r2SCAN+rVV10 run on trigonal NaAlPH (P3m1, trigonal) finished: theoretical density = 1.97 g/cm3, energy above the convex hull of competing phases = 20 meV atom⁻¹, E_coh per atom = 3.25 eV atom⁻¹
r2SCAN run on Ca3WO6 (P21/c) finished: theoretical density = 5.18 g/cm3, energy above the convex hull of competing phases = 9 meV atom⁻¹, E_coh per atom = 6.18 eV atom⁻¹
r2SCAN+rVV10 run on triclinic Ag₂CdSnTe₂Se₂ (P1, triclinic) finished: theoretical density = 5.89 g/cm3, energy above the convex hull of competing phases = 37 meV atom⁻¹, E_coh per atom = 3.00 eV atom⁻¹
r2SCAN run on Na2AuSb (Cmcm) finished: theoretical density = 5.89 g/cm3, energy above the convex hull of competing phases = -52 meV atom⁻¹, E_coh per atom = 2.58 eV atom⁻¹
r2SCAN run on monoclinic Fe₃NiP₄ (Pm, monoclinic) finished: theoretical density = 6.29 g/cm3, energy above the convex hull of competing phases = 32 meV atom⁻¹, E_coh per atom = 4.45 eV atom⁻¹, N(E_F) = 0.26 per eV per atom
r2SCAN run on CuPt-ordered In₀.₅Ga₀.₅P (R3m, rhombohedral) finished: theoretical density = 4.45 g/cm3, energy above the convex hull of competing phases = 42 meV atom⁻¹, E_coh per atom = 3.41 eV atom⁻¹
r2SCAN run on monoclinic Ca₂HoTaO₆ (P2₁/c, monoclinic) finished: theoretical density = 6.68 g/cm3, energy above the convex hull of competing phases = -1 meV atom⁻¹
r2SCAN run on La2W2O9 (P-1) finished: theoretical density = 7.47 g/cm3, energy above the convex hull of competing phases = -24 meV atom⁻¹, E_coh per atom = 6.83 eV atom⁻¹